{"compound": "(2×1)-reconstructed Si0.5Ge0.5(100) with each dimer atom capped by a single H", "system": "Cl atom (in Cl3Ga; bonded to Ga; one of 2 alike) of reacted GaCl3 (inserted into a surface Ge-Si bond), 0.82 nm⁻² coverage", "method": "r²SCAN+rVV10", "remark": "one random arrangement of the alloy; other products may be lower", "bond length Cl-Ga [Å]": 2.15, "height above the adsorbate-free surface's top heavy atom [Å]": 3.6}
{"compound": "bare GaAs (110) substrate", "system": "Cl atom (bonded to Ga of the surface) of reacted Cl2 (split into Cl (on As) and Cl (on Ga)), 0.74 nm⁻² coverage", "method": "r²SCAN+rVV10", "remark": "other products may be lower", "bond length Cl-Ga (to the surface) [Å]": 2.18, "height above the adsorbate-free surface's top heavy atom [Å]": 1.6}